Simulation summary

We ran a learned potential, at 300 K with vibrations, on a structure that the potential relaxed and DFT didn't on S5Sc2Zr (space group C2/m, monoclinic) and found that its vibrationally corrected equilibrium volume at 300 K (machine learning interatomic potential) is 21.83 Å³/atom.
When indium titanate (space group Pnma, orthorhombic) is calculated with r2SCANh, the magnetic moment per atom is 0.00 μB/atom.
We ran r²SCAN on Na4NbO4 (space group P2/c, monoclinic) and found that its calculated E_g is 0.00 eV.
When LiGe3Te4 (space group Pm-3m) is calculated with r2SCAN+rVV10, the magnetic moment per atom is 0.00 μB/atom.
When the (0001) surface of TmGeO (space group R-3m) is calculated with r²SCAN, the surface energy per unit area is 1.20 J/m^2.
We ran r2SCAN+U on Ge4Ni5O13 (space group C2, monoclinic) and found that its D_calc is 5.26 g/cm3.
When Fe2O9Pb2Si2 (space group Pbcn, orthorhombic) is calculated with r2SCAN+U, the bulk modulus B_0 is 88 GPa.
We ran Boltzmann transport at a constant relaxation time (r2SCAN's bands fitted to HSE06's, with spin-orbit coupling) on Ag3PSe4 (space group C2, monoclinic) (temperature: 600, bands: hse06, doping: 21) and found that its n-type PF_max (600 K, τ = 10 fs) is 5.2 μW/(cm K²), its best-axis power factor S²σ at optimal electron doping at 600 K for a relaxation time of 10 fs is 21.2 μW/(cm K²), its n-type PF_best/PF_worst at 600 K and the optimal doping for the best axis is 2.1, its thermoelectric power for 10²¹ holes/cm³ at 600 K assuming a constant relaxation time is 159 μV/K, its m*_cond (p = 10²¹ cm⁻³, T = 600 K) is 1.68 m_0 and its N_v*K* (p = 10²¹ cm⁻³, T = 600 K) is 2.8.
We ran r²SCAN on AlO6Os2 (space group P42/mnm, tetragonal) and found that its highest magnetic moment on any atom is 0.56 Bohr magnetons, its net magnetization is 0.09 T, its unsigned degree of spin polarisation at E_F is 19 % and its lowest energy among non-FM spin configurations, referenced to FM is 10 meV per magnetic atom.
We ran r²SCAN on MnNi2S2Se (space group P63/mmc, hexagonal) and found that its bulk modulus B_0 is 95 GPa.
When Pb4AsP3 (space group P-3) is calculated with r2SCAN+rVV10, the magnetic moment per atom is 0.00 μB/atom.
We ran HSE on LuNaO2 (space group R-3m, rhombohedral) and found that its ε_∞ is 3.24, its wavenumber of the lowest optical phonon at the Γ point is 129 cm-1 and its highest Γ-point phonon frequency including LO–TO splitting is 562 cm-1.
When Cs4GePb3 (space group P-43n, cubic) is calculated with HSE, the calculated E_g^dir is 1.35 eV and the calculated band gap with SOC is 1.18 eV.
When the (01-12) surface of ScAlF6 (space group R-3) is calculated with r²SCAN, the surface energy per unit area is 0.79 J/m^2.
When the (001) surface of TcOs2Al3Ge2 (space group P4/mmm) is calculated with r²SCAN, the surface energy per unit area is 1.62 J/m^2.
We ran r2SCAN+DMFT at 600 K with a fixed double counting, paramagnetic, with an assumed rate for phonons on Ag3Fe3Zn2 (space group P4/mmm, tetragonal) (double counting: fixed, bands: r2scan, kelvin: 600) and found that its electrical resistivity ρ of the paramagnetic phase at 600 K from DMFT is 82 μΩ cm and its DMFT thermopower in the paramagnetic state at 600 K is 1 μV/K.
We ran r2SCAN+rVV10 on Ir2Te5 (space group Pbcn) and found that its atomic volume is 24.1 Å³/atom.
We ran strained cells' levels (r2SCAN, without spin-orbit coupling) on As2BaZn2 (space group P-3m1, trigonal) (temperature: 600, bands: hse06, carriers: electrons, doping: 19) and found that its electron DP constant is 5.4 eV.
When TeZr2 (space group Pnma, orthorhombic) (element: Te) is calculated with r2SCAN, harmonic, the lowest zone-centre optical mode frequency calculated with r2SCAN (negative if imaginary) is 41 cm-1, the highest zone-centre mode frequency from r²SCAN, neglecting LO–TO splitting is 230 cm-1, the lowest r2SCAN phonon frequency at zone-boundary points q = G/2 (negative if imaginary) is 22 cm-1, the r²SCAN minimum phonon frequency (negative if imaginary, otherwise set to 0) is 0 cm-1, the highest phonon frequency calculated with r2SCAN is 233 cm-1 and the mean vibrational frequency from the r²SCAN functional is 147 cm-1.
When AlCo3Fe2NiSi (space group R3m, rhombohedral) is calculated with r²SCAN, the atomic volume is 11.3 Å³/atom.
When the (1 1 2) surface of CsLiTe3Zn2 (space group P42/mmc, tetragonal) is calculated with r2SCAN+rVV10, the ionisation energy is 4.82 eV.
When LiNbO6W (space group R3, rhombohedral) is calculated with r2SCANh (remark: without LO-TO splitting), the highest optical phonon frequency at Γ is 892 cm-1.
We ran r²SCAN on Ag3HPd (space group P4/mmm, tetragonal) and found that its atomic volume is 14.1 Å³/atom.
When CuO2Zn (space group P42/mmc, tetragonal) (temperature: 300) is calculated with r2SCAN+U (remark: without scattering by spins), the r2SCAN+U Boltzmann-transport lattice thermal conductivity κ_l along the highest-κ direction at 300 K is 36.59 W/m·K, the orientation-averaged κ_ph at 300 K with all elements monoisotopic (Boltzmann transport, r2SCAN with a Hubbard U correction) is 30.25 W/m·K, the a-axis lattice thermal conductivity κ_lat at 300 K (r2SCAN+U, phonon BTE) is 36.59 W/m·K, the κ_lat,b (300 K, BTE, r²SCAN+U) is 36.59 W/m·K and the lattice thermal conductivity along the c axis at 300 K (BTE, r2SCAN+U) is 12.97 W/m·K.